r2SCAN+rVV10 with HSE06 band edges run on ScSbTe3 [No. 62], chromium-on-scandium substitution (Cr_Sc) finished: PL band width W(300 K) for hole capture by the -1 state = 0.27 eV
r2SCAN with HSE06 band edges run on B6P [R-3m], O on P's site finished: PL band width W(300 K) for hole capture by the -1 state = 0.33 eV
r2SCAN with HSE06 band edges run on ordered Ge0.4375Si0.5625 [No. 6], silicon vacancy (V_Si), site 1a at 0.13 0 0.12 finished: PL band width W(300 K) for hole capture by the -2 state = 0.20 eV
r2SCAN+rVV10 with HSE06 band edges run on K2GeAs2 [Ibam], Ge on As's site finished: PL band width W(300 K) for hole capture by the -1 state = 0.26 eV
r2SCAN with HSE06 band edges run on Ba2AlNbO6 [Fm-3m], N on O's site finished: emission FWHM at 300 K for electron capture in charge state 0 = 0.67 eV
r2SCAN with HSE06 band edges run on SrZrF6 (strontium hexafluorozirconate) [No. 67], fluorine vacancy (V_F), site 16o at 0.19 0.13 0.74 finished: PL band width W(300 K) for hole capture by the 0 state = 0.79 eV
r2SCAN with HSE06 band edges run on MgSO4 [Pnma], interstitial Cu (remark: further charges may be stable) finished: emission FWHM at 300 K for electron capture in charge state +2 = 0.83 eV
r2SCAN+rVV10 with HSE06 band edges run on HgCd3Cl8 [R-3m], S on Cl's site, site 18h at 0.16 0.84 0.58 finished: emission FWHM at 300 K for electron capture in charge state 0 = 0.46 eV
r2SCAN with HSE06 band edges run on BeGeN2 [No. 33], germanium vacancy (V_Ge) (remark: further charges may be stable) finished: PL band width W(300 K) for hole capture by the -2 state = 0.48 eV
r2SCAN+rVV10 with HSE06 band edges run on InAlTe3 [Cc], Al vacancy finished: PL band width W(300 K) for hole capture by the -2 state = 0.39 eV
r2SCAN with HSE06 band edges run on cubic strontium titanate [No. 221], titanium-on-strontium antisite defect (Ti_Sr) (remark: further charges may be stable; The perfect crystal gains by a distortion that a defect or a carrier set off in another calculation, so it is probably unstable at 0 K, and these numbers are for the undistorted form) finished: PL band width W(300 K) for hole capture by the +1 state = 0.61 eV
r2SCAN with HSE06 band edges run on Al2CaSr5O8F2 [No. 42], magnesium-on-aluminum substitution (Mg_Al) (remark: further charges may be stable) finished: emission FWHM at 300 K for electron capture in charge state 0 = 0.73 eV